CaGeBr4 (C2/m), on the lattice of CaGeCl4 by DFT (r2SCAN) => calculated direct gap E_g,dir 2.828 eV
PbHg4SeTe4 (R3m), on the lattice of CdHg4SeTe4 by M06-SX => calculated direct gap E_g,dir 0.568 eV
Ag2CuPS4 (I-4) by hybrid DFT (HSE06) => calculated direct gap E_g,dir 2.519 eV, directional harmonic mean hole mass ⟨1/m_h*⟩⁻¹ 0.837 mₑ
Cu2GeSSe2 (Cmc21) by LC-ωPBE => calculated direct gap E_g,dir 6.011 eV